Calculations on Sr2NiCoO6 (P4/mmm) (-3.6% biaxial strain in the (100) plane) with GGA-PBE yield a D(E) averaged from about 0.2 eV below to about 0.2 eV above E_F of 0.831 states/eV per atom, a spin polarization around the Fermi energy of -77.60 %, a largest local spin magnetic moment μ_spin of 1.898 μ_B, a strain energy per atom of 26.90 meV/atom and a ⟨σ_∥⟩ (tension positive) of -11.03 GPa. With PBE+D3, we obtain for α-magnesium a D(E) averaged from about 0.2 eV below to about 0.2 eV above E_F of 0.369 states/eV per atom. Calculations on La2FeCoSi2 (P-4m2) (-0.5% biaxial strain in the (100) plane) with LDA yield a D(E) averaged from about 0.2 eV below to about 0.2 eV above E_F of 0.517 states/eV per atom. Calculations on Al2Re (P-3m1) with r²SCAN yield a D(E) averaged from about 0.2 eV below to about 0.2 eV above E_F of 0.208 states/eV per atom and a mean Fermi speed of 8.633 10⁵ m/s. With PBE+D3(BJ), we obtain for Ag2Ga2Se3Te (P3m1) (on the lattice of In2Ga2Se3Te) a D(E) averaged from about 0.2 eV below to about 0.2 eV above E_F of 0.670 states/eV per atom. With RPBE, we obtain for Mn3Fe3Ga2C2 (P-4m2) a D(E) averaged from about 0.2 eV below to about 0.2 eV above E_F of 0.751 states/eV per atom, a spin polarization around the Fermi energy of -31.00 % and a largest local spin magnetic moment μ_spin of 2.067 μ_B. Calculations on Na6CSe (P-6m2) (on the lattice of Na6CTe) with revTPSS yield a D(E) averaged from about 0.2 eV below to about 0.2 eV above E_F of 0.233 states/eV per atom. Calculations on HfNb3Si3Ge (Pm) (+0.5% uniaxial strain along [010]) with GGA-PBEsol yield a D(E) averaged from about 0.2 eV below to about 0.2 eV above E_F of 0.554 states/eV per atom, a strain energy per atom of 0.226 meV/atom and a longitudinal stress in uniaxial tension (+) or compression (−) of 0.830 GPa. Calculations on NiAs-type molybdenum mononitride with LDA (VWN) yield a D(E) averaged from about 0.2 eV below to about 0.2 eV above E_F of 0.483 states/eV per atom and a mean Fermi speed of 6.885 10⁵ m/s. With GGA-PBE, we obtain for NbReB (Fmmm) a D(E) averaged from about 0.2 eV below to about 0.2 eV above E_F of 0.673 states/eV per atom. Calculations on Si2CGe (P-4m2) with optB88-vdW yield a D(E) averaged from about 0.2 eV below to about 0.2 eV above E_F of 0.136 states/eV per atom. Calculations on NaAuCl2 (P4/mmm) (on the lattice of NaAgCl2) with r²SCAN (remark: doubtful) yield a D(E) averaged from about 0.2 eV below to about 0.2 eV above E_F of 0.084 states/eV per atom. With GGA-PBEsol, we obtain for Ti2Mo2CN (Imm2) (+1.6% biaxial strain in the (100) plane) a D(E) averaged from about 0.2 eV below to about 0.2 eV above E_F of 0.735 states/eV per atom, a strain energy per atom of 9.325 meV/atom and a ⟨σ_∥⟩ (tension positive) of 7.502 GPa. Calculations on a sheet of SnMoTe4 with GGA-PBEsol yield a D(E) averaged from about 0.2 eV below to about 0.2 eV above E_F of 0.716 states/eV per atom. Calculations on LaCu2Si (R-3m) with PW91 yield a D(E) averaged from about 0.2 eV below to about 0.2 eV above E_F of 0.595 states/eV per atom and a mean Fermi speed of 4.637 10⁵ m/s. Calculations on Ca2CrO4 (I4/mmm) (+1.5% biaxial strain in the (001) plane) with GGA-PBEsol yield a D(E) averaged from about 0.2 eV below to about 0.2 eV above E_F of 0.400 states/eV per atom, a spin polarization around the Fermi energy of 94.11 % and a largest local spin magnetic moment μ_spin of 1.715 μ_B. Calculations on TiNbB4 (P6/mmm) with r²SCAN yield a D(E) averaged from about 0.2 eV below to about 0.2 eV above E_F of 0.235 states/eV per atom, a Voigt–Reuss–Hill shear modulus of 249.6 GPa, a polycrystalline Young's modulus (Hill) of 576.4 GPa, a C11 of 657.8 GPa, a C12 of 89.49 GPa and a C13 of 140.1 GPa. Calculations on TiSi (Cmmm) (-1.2% biaxial strain in the (100) plane) with GGA-PBE yield a D(E) averaged from about 0.2 eV below to about 0.2 eV above E_F of 0.558 states/eV per atom, a strain energy per atom of 2.532 meV/atom and a ⟨σ_∥⟩ (tension positive) of -2.300 GPa. Calculations on Ni (Im-3m) (at 5 GPa) with WC yield a D(E) averaged from about 0.2 eV below to about 0.2 eV above E_F of 1.754 states/eV per atom and a mean Fermi speed of 3.033 10⁵ m/s. Calculations on NbWO5 (Amm2) with LAK yield a D(E) averaged from about 0.2 eV below to about 0.2 eV above E_F of 0.529 states/eV per atom. With PW91, we obtain for Au2In3Sb (R3m) a D(E) averaged from about 0.2 eV below to about 0.2 eV above E_F of 0.371 states/eV per atom. Calculations on ZnSnSSe (Amm2) (at 6 GPa) with vdW-DF yield a D(E) averaged from about 0.2 eV below to about 0.2 eV above E_F of 0.208 states/eV per atom and a mean Fermi speed of 4.129 10⁵ m/s. Calculations on R8 tin (R-3) with TPSS yield a D(E) averaged from about 0.2 eV below to about 0.2 eV above E_F of 0.204 states/eV per atom. Calculations on NbSnPtS6 (Cm) (-1.6% biaxial strain in the (010) plane) with vdW-DF-cx yield a D(E) averaged from about 0.2 eV below to about 0.2 eV above E_F of 0.422 states/eV per atom.